compound  symmetry  system  method  remark  E(+1/0) - E_VBM [eV]  E_CBM - E(+1/0) [eV]
Tb7RhI12  R-3  I vacancy, site 18f at 0.02 0.59 0.16  DD-RSH-CAM  4f levels left out  0.23  0.22